First-principles data

HSE12 gives VTaGe4 (P-1) an average volume per atom of 15.1 Å³ per atom.
r2SCAN meta-GGA predicts that Fe3Ge (Pm-3m) has a unit-cell edge length a of 3.663 Å, a theoretical density of 8.112 g cm⁻³ and a mean nearest-neighbour distance of 2.590 Å. Measurements on it find a = 3.66 Å (cubic L1_2 (ε1)).
r2SCAN meta-GGA gives InAl5AsSb5 (No. 156) (at p = 1.5 GPa) (remark: without LO-TO splitting) a highest optical phonon frequency at Γ of 370 cm^-1.
DFT (PBEsol) gives MgTa2O5 (No. 63) a ΔH_f of -2.52 eV per atom.
optB88-vdW predicts that W2Nb2Te5Se3 (No. 6) has a ΔH_f of -0.42 eV per atom.
r2SCAN+SOC gives Hf2Ta2CN2 (Imm2) an average volume per atom of 12.7 Å³ per atom.
r2SCAN+SOC predicts that MgRu2ZnGa2 (No. 164) has an average volume per atom of 14.3 Å³ per atom.
DFT (PBEsol) predicts that Nb2B3 (Imm2) has a density of states within about 0.2 eV of the Fermi energy of 0.489 states/eV per atom, an orientationally averaged unscreened plasma frequency of 4.234 eV and a ⟨ρλ⟩ (orientational average) of 10.77 10⁻¹⁶ Ω m².
PBE0 predicts that LiHTe (No. 40) (remark: without LO-TO splitting) has a highest optical phonon frequency at Γ of 2111 cm^-1.
r2SCAN meta-GGA predicts that NbV2Al3 (No. 12) has an average volume per atom of 15.0 Å³ per atom.
HSE06 hybrid DFT predicts that CsYO2 (No. 166) has a calculated band gap of 3.98 eV.
PET-OMat-S (machine-learned potential) gives MgSn5Te6 (No. 12) (remark: without LO-TO splitting) a highest optical phonon frequency at Γ of 158 cm^-1.
HSE06 hybrid DFT gives Mg2Zn2SO3 (No. 8) a calculated band gap of 2.19 eV.
r2SCAN+rVV10 predicts that V2Ru3In (P4/mmm) has a density of states within about 0.2 eV of the Fermi energy of 0.988 states/eV per atom.
HSE06 hybrid DFT predicts that Rb2PbCl6 (No. 164) has a theoretical density of 3.387 g cm⁻³, a mean nearest-neighbour distance of 2.755 Å, a unit-cell edge length a of 7.294 Å, a unit-cell edge length c of 6.287 Å and an average of the 12 shortest interatomic distances from the Rb site of 3.720 Å.
OFR2 predicts that Mg3AlGaS6 (No. 160) has a conduction-band effective mass of 0.38 m_e.
DFT (PBEsol) gives CuPtCd4 (No. 123) (remark: doubtful) an energy relative to the composition-weighted average of PtCd2 and CuCd2 in their Fm-3m forms of 4.311 meV atom⁻¹.
r2SCAN+rVV10 gives Pb4SnTe5 (No. 166) (-1% equibiaxial strain in (0001)) an energy difference ΔE with respect to the unstrained lattice of 1.459 meV atom⁻¹ and a direction-averaged in-plane stress σ_ip (positive for tension) of -0.682 GPa.
r2SCAN meta-GGA predicts that Sr5Se4Te (No. 71) has a harmonic mean of the directional hole effective masses of 0.498 m_e.
MACE-MPA-0 (machine-learned potential) gives HfRh2Ni (No. 123) (remark: without LO-TO splitting) a highest optical phonon frequency at Γ of 195 cm^-1.
DD-RSH-CAM predicts that BiSeCl (P63mc) (on the lattice of BiSeBr) has a calculated band gap of 2.42 eV.
r2SCAN meta-GGA predicts that GeSi5 (Imm2) (-1.5% uniaxial strain along [010]) has a distance from germanium to the furthest atom in its first coordination sphere of 2.390 Å and an average lateral strain of 0.297 %.
HSE06 hybrid DFT gives TiNH (No. 216) (lattice parameters set to ZrNH values) (remark: without LO-TO splitting) a highest optical phonon frequency at Γ of 866 cm^-1.
MACE-MPA-0 (machine-learned potential) gives HfTi2FeOs2Al6 (No. 44) a bulk modulus B_0 of 176 GPa.